Simulation summary

Compound & Space group & Case & measured & Functional & Remark & Result \\
\hline
MgAgSn & I4/mmm & (110) surface, 6.8 Å film & - & r²SCAN & - & vacuum work function 4.2 eV \\
TaCoNiAl & F-43m, #216 & Zr_Ta center, 1 in 8 & - & PBEsol+DMFT & - & maximum PM-phase persistent d-shell moment 0.413 μB; maximum instantaneous local moment of a d shell 1.446 μB \\
V2SnO6(11-20) surface & P-31m, #162 & 7.3 Å film & - & SevenNet-l3i5 (machine-learned potential) & - & surface energy γ 1.0 J m-2 \\
Be2SeTe(110) surface & I-42d, #122 & 7.6 Å film & - & r²SCAN & - & electron affinity (EA) 3.3 eV \\
RhCo & - & thin (110)-oriented layer, about 9 Å thick ({100} on the underlying cubic axes), with Nb for the outermost Co & - & r²SCAN & - & average DOS within approximately ±0.2 eV of the Fermi level 0.948 states/eV per atom; spin polarization near the Fermi level -33.95 %; largest on-site spin moment 2.168 μB \\
Cd8SeSTe6 & Pm, #6 & - & - & GGA-PBEsol & - & E_f -0.4 eV/atom \\
K2LiScCl6(100) surface & I4/m, #87 & 3.4 Å film & - & HISS & - & calculated smallest direct gap 4.428 eV \\
La2Pt3HfGe4 & P-4m2, #115 & Al_Pt center (4-fold site), 16.7% Al & - & GGA-PBEsol & - & average DOS within approximately ±0.4 eV of the Fermi level 0.450 states/eV per atom \\
YRuAl11 & P-1, #2 & Y_Al^× center (next to 10 Al), 26-atom cell & - & r²SCAN & - & mean outward NN displacement Δr around the defect 0.073 Å; maximum displacement of a host atom from its unrelaxed position 0.118 Å \\
Te2As2S & R-3m & - & - & r²SCAN+D3(BJ) & doubtful & hole conductivity effective mass (directional harmonic mean) 0.294 m_0 \\
Al4NP2As & Pmm2, #25 & v_P^× center (site 2 of 2), 32-atom cell & - & SCAN & - & total spin moment per cell 1 μB; largest on-site spin moment 0.031 μB \\
Sr2FeNbO6 & P21/c & (010) surface, 5.6 Å film & - & GGA-PBEsol & not the ground state & net magnetization 0.5 μB per atom \\
TiMoS2Te2 & P-6m2, #187 & - & - & r²SCAN+D3(BJ) & - & average DOS within approximately ±0.4 eV of the Fermi level 0.591 states/eV per atom; spin polarization near the Fermi level 10.32 %; largest on-site spin moment 0.130 μB \\
SnTiO3 & P21/m, #11 & - & - & GGA-PBEsol & - & hole conductivity effective mass (directional harmonic mean) 1.215 m_0; Hill shear modulus 27.45 GPa; VRH Young's modulus 68.26 GPa; νH 0.243; polycrystalline P-wave velocity 4.009 km s⁻¹ \\
Sr2Pt2In & C2/c & - & - & GAM & doubtful: it includes the strain energy of another functional's geometry & E_f -0.5 eV/atom \\
Ir2Co2NiAl5(110) surface & P2/m, #10 & 5.3 Å film & - & BEEF-vdW & - & vacuum work function 4.7 eV \\
Ga4Se3S & C2/m, #12 & - & - & r²SCAN+rVV10 & - & V/N 24 Å³/atom \\
Co2PtPd(100) surface & P4/nmm, #129 & 8.0 Å film & - & GGA-PBEsol & - & average DOS within approximately ±0.2 eV of the Fermi level 1.177 states/eV per atom; spin polarization near the Fermi level -63.49 %; largest on-site spin moment 2.021 μB \\
ScPS4 & - & Ti substituting for Sc in a sheet, 1 in 6 & - & HSE & - & electron affinity (EA) 4.2 eV \\
Sr2ScTiO6 & Fm-3m, #225 & - & - & DFT-LDA & - & average DOS within approximately ±0.4 eV of the Fermi level 0.546 states/eV per atom \\
Zn2SnSiAs4 & I-4, #82 & - & - & LDA (VWN) & - & calculated largest energy gap near the Fermi level 0.338 eV; calculated ε(lowest unoccupied) − ε(highest occupied) 0.338 eV \\
AgCu3 & P4/nmm & (100) surface, 8.2 Å film & - & SG4 & doubtful: it includes the strain energy of another functional's geometry & surface energy γ 1.6 J m-2 \\
RbLi2F3 & Immm, #71 & - & - & GGA-PBEsol & doubtful & hole conductivity effective mass (directional harmonic mean) 2.205 m_0 \\
Pb3O4 (trilead tetraoxide) & Pbam, #55 & As_Pb center (site 1 of 2), 1 in 12 & Pb3O4 (P42/mbc): band gap = 2.1 eV (n-type) & TPSS & - & calculated largest energy gap near the Fermi level 0.227 eV; calculated ε(lowest unoccupied) − ε(highest occupied) 0.000 eV \\
Al4PAsSb2(11-20) surface & P3m1, #156 & 6.2 Å film & - & HSE & - & electron affinity (EA) 4.3 eV \\
EuGa & C2/m & (001) surface, 5.2 Å film & - & HISS & - & calculated bandgap energy 0.0 eV \\
Mg3Cd3Zn2Se8 & P-4, #81 & v_Mg^× center (site 2 of 2), 32-atom cell & - & GGA-PBEsol & doubtful: the moment doesn't fit the electron count, so bands are partly filled on this k-mesh & total spin moment per cell 0.570 μB; largest on-site spin moment 0.056 μB \\
NiTi & P21/m & (001) surface, 13.9 Å film & - & rMS-RPBEl & doubtful: it includes the strain energy of another functional's geometry & surface energy γ 1.8 J m-2 \\
Au4GaSnSb2 & I4/mmm, #139 & - & - & GGA-PBEsol & - & E_f -0.1 eV/atom \\
YCuOSe(100) surface & P4/nmm, #129 & 3.8 Å film & - & r²SCAN+D3(BJ)-ATM & - & surface energy γ 0.9 J m-2 \\
Ta3S4(0001) surface & P63/m, #176 & 5.0 Å film & - & r²SCAN & - & average DOS within approximately ±0.2 eV of the Fermi level 0.414 states/eV per atom \\
Ba3CaMg & Cmcm, #63 & Ca_Ba^× center (4-fold site), 30-atom cell & - & HSE & - & average DOS within approximately ±0.4 eV of the Fermi level 1.155 states/eV per atom \\